First-principles data

Compound & Symmetry & Method & Remark & Result \\
\hline
C40 CrSi2 & - & r2SCAN & - & equilibrium crystal shape (ECS) elongation 1; Wulff shape flatness 1.02; weighted surface energy of the Wulff shape 2.179 J m⁻²; ΔEf (5 nm particle) -0.047 eV/atom; sphericity (Wulff construction) 0.95 \\
InAl3Sb4 & P-43m & r2SCAN+rVV10 & - & equilibrium crystal shape (ECS) elongation 1; Wulff shape flatness 1; weighted surface energy of the Wulff shape 0.72 J m⁻²; ΔEf (5 nm particle) -0.047 eV/atom; sphericity (Wulff construction) 0.93 \\
RbBaPO4 & Pnma & r2SCAN & - & equilibrium crystal shape (ECS) elongation 1.081; Wulff shape flatness 1.08; surface area fraction of the dominant form on the equilibrium crystal shape 38 %; weighted surface energy of the Wulff shape 0.56 J m⁻²; ΔEf (5 nm particle) -2.811 eV/atom; sphericity (Wulff construction) 0.93 \\
PbYCuS3 & Pnma & r2SCAN & - & equilibrium crystal shape (ECS) elongation 1.05; Wulff shape flatness 1.96; surface area fraction of the dominant form on the equilibrium crystal shape 35 %; weighted surface energy of the Wulff shape 0.444 J m⁻²; ΔEf (5 nm particle) -1.221 eV/atom; sphericity (Wulff construction) 0.84 \\
Ba2AgInO4 & P4/mmm & r2SCAN & - & equilibrium crystal shape (ECS) elongation 1.17; Wulff shape flatness 1; surface area fraction of the dominant form on the equilibrium crystal shape 24 %; weighted surface energy of the Wulff shape 0.85 J m⁻²; ΔEf (5 nm particle) -1.933 eV/atom; sphericity (Wulff construction) 0.958 \\
Cu4MnSe4 & I-42m & r2SCAN+rVV10 & with most of the surface rearranged & equilibrium crystal shape (ECS) elongation 1; Wulff shape flatness 1.08; weighted surface energy of the Wulff shape 0.58 J m⁻²; ΔEf (5 nm particle) -0.236 eV/atom; sphericity (Wulff construction) 0.931 \\
Li3LaGa2 & C2/m & r2SCAN+rVV10 & - & equilibrium crystal shape (ECS) elongation 1.11; Wulff shape flatness 1.114; surface area fraction of the dominant form on the equilibrium crystal shape 18 %; weighted surface energy of the Wulff shape 0.82 J m⁻²; ΔEf (5 nm particle) -0.241 eV/atom; sphericity (Wulff construction) 0.94 \\
Mn3Pt5 & Cmmm & r2SCAN & - & equilibrium crystal shape (ECS) elongation 1.01; Wulff shape flatness 1; weighted surface energy of the Wulff shape 1.89 J m⁻²; ΔEf (5 nm particle) -0.416 eV/atom; sphericity (Wulff construction) 0.93 \\
Nb2MnFe3 & P6_3/mmc & r2SCAN & - & equilibrium crystal shape (ECS) elongation 1.02; Wulff shape flatness 1; surface area fraction of the dominant form on the equilibrium crystal shape 28 %; weighted surface energy of the Wulff shape 2.595 J m⁻²; ΔEf (5 nm particle) 0.242 eV/atom; sphericity (Wulff construction) 0.98 \\
Sc5NS4 & Immm & r2SCAN+rVV10 & - & equilibrium crystal shape (ECS) elongation 1.04; Wulff shape flatness 1.012; surface area fraction of the dominant form on the equilibrium crystal shape 64 %; weighted surface energy of the Wulff shape 0.80 J m⁻²; ΔEf (5 nm particle) -1.969 eV/atom; sphericity (Wulff construction) 0.81 \\
ScCuIn2 & I4/mmm & r2SCAN & - & equilibrium crystal shape (ECS) elongation 1; Wulff shape flatness 1.17; surface area fraction of the dominant form on the equilibrium crystal shape 23 %; weighted surface energy of the Wulff shape 1.08 J m⁻²; ΔEf (5 nm particle) -0.212 eV/atom; sphericity (Wulff construction) 0.96 \\
In2BiSb & I-42d & r2SCAN+rVV10 & - & equilibrium crystal shape (ECS) elongation 1.02; Wulff shape flatness 1; weighted surface energy of the Wulff shape 0.50 J m⁻²; ΔEf (5 nm particle) 0.025 eV/atom; sphericity (Wulff construction) 0.94; {001} Wulff area fraction 1.3 % \\
Pd5B2 & C2/c & r2SCAN & - & equilibrium crystal shape (ECS) elongation 1.13; Wulff shape flatness 1; surface area fraction of the dominant form on the equilibrium crystal shape 15.6 %; weighted surface energy of the Wulff shape 1.63 J m⁻²; ΔEf (5 nm particle) -0.105 eV/atom; sphericity (Wulff construction) 0.96 \\
Hf5B6 & Cmmm & r2SCAN & - & equilibrium crystal shape (ECS) elongation 1.01; Wulff shape flatness 1.323; surface area fraction of the dominant form on the equilibrium crystal shape 44 %; weighted surface energy of the Wulff shape 2.56 J m⁻²; ΔEf (5 nm particle) -0.605 eV/atom; sphericity (Wulff construction) 0.91 \\
Nb5Ga3B & P63/mcm & r2SCAN & - & equilibrium crystal shape (ECS) elongation 1.13; Wulff shape flatness 1; surface area fraction of the dominant form on the equilibrium crystal shape 49 %; weighted surface energy of the Wulff shape 2.306 J m⁻²; ΔEf (5 nm particle) -0.267 eV/atom; sphericity (Wulff construction) 0.95 \\
CaMgAl & Imma & r2SCAN+rVV10 & - & equilibrium crystal shape (ECS) elongation 1.01; Wulff shape flatness 1.06; weighted surface energy of the Wulff shape 0.932 J m⁻²; ΔEf (5 nm particle) -0.041 eV/atom; sphericity (Wulff construction) 0.97 \\